Computed values

When an O atom (neighbours Ga at 1.95 Å (which has 3 O), Ga at 1.96 Å (5 O), In at 2.06 Å (4 O); 2.37 Å from the defect) at an O vacancy (charge 0; the missing O was bonded to 2 In, 1 Ga and 1 Zn; nearest metals Ga at 1.4 Å, In at 2.0 Å, Zn at 2.5 Å, In at 2.7 Å and Zn at 3.2 Å) in InGaZnO4 in the amorphous phase is calculated with DFT-r2SCAN (remark: not checked against measurements; a learned potential made the glass; with the core hole its sign may differ), the initial-state O 1s core-level binding energy shift relative to the O average in the defect-free film is 0.05 eV and the O 1s binding energy shift in the initial-state approximation, relative to the same atom without the defect is -0.35 eV.